DFT results

compound	symmetry	theory	remark	highest zone-center phonon frequency [cm-1]
Ag2CuSn	I-4m2	r2SCAN	without LO-TO splitting	157
VTaNbC₂	R3m	PET-OMAD-S (machine-learned potential)	without LO-TO splitting	681